{"compound": "ordered Sr0.75Ca0.25O", "space_group": "Pm-3m", "method": "r²SCAN", "bulk modulus [GPa]": 98}
{"compound": "Zr3N2", "space_group": "R-3m", "method": "GGA-PBEsol", "shear modulus [GPa]": 75, "Young's modulus [GPa]": 198}
{"compound": "Al2GeSiTe2", "space_group": "R3m", "method": "r2SCAN+rVV10", "energy of formation [eV/atom]": -0.31}
{"compound": "TiWRe2", "space_group": "Fm-3m", "system": "gap: HSE06, wavelength: 365, period: 100, width: 30, height: 150", "method": "an index that was given by hand", "remark": "a lower bound, with an index that was given by hand", "wire-grid extinction ratio at 365 nm [dB]": 67.6}
{"compound": "V2Ir2Ge7Si2(071) surface", "space_group": "Imm2", "method": "r²SCAN", "remark": "may be polar", "surface energy [J/m2]": 1.48}
{"compound": "Ca4FeV3O12", "space_group": "P-1", "method": "r2SCAN+U", "energy of formation [eV/atom]": -2.81}
{"compound": "Nb3As2Te2", "space_group": "R3m", "method": "optB86b-vdW", "volume [Å³/atom]": 21.2}
{"compound": "BaReOs3Si4", "space_group": "Pm", "method": "r²SCAN", "volume [Å³/atom]": 17.5}
{"compound": "wurtzite SiC", "system": "bands: hse06, direction: fastest, kelvin: 300, field: 100, length: 50", "method": "ensemble Monte Carlo (on r2SCAN's valleys corrected by HSE06)", "remark": "with couplings borrowed from higher states", "maximum drift velocity of electrons [10⁷ cm/s]": 2.67, "field at which electrons reach 90% of their maximum velocity [kV/cm]": 100, "field at the electrons' peak velocity [kV/cm]": 180, "fall of the electrons' velocity between the field of its maximum and twice that field [%]": 23, "drift velocity of electrons at 100 kV/cm [10⁷ cm/s]": 2.40, "mean energy of electrons at 100 kV/cm [eV]": 0.108}
{"compound": "SrLaCeN3", "space_group": "P3m1", "method": "r²SCAN", "density [g/cm³]": 6.39, "energy above competing phases [meV/atom]": 13, "cohesive energy [eV/atom]": 5.44}
{"compound": "Sc3Se3S", "space_group": "I4132", "system": "wavelength: 1000, thickness: 10", "method": "r²SCAN", "contrast of the reflectance between polarisations at 1000 nm [points]": 0}
{"compound": "rock-salt LaO", "space_group": "Fm-3m", "method": "Meep, on r2SCAN", "contrast of the mask's dense lines [%]": 100, "mask's difference in best focus between two pitches [nm]": 19.6}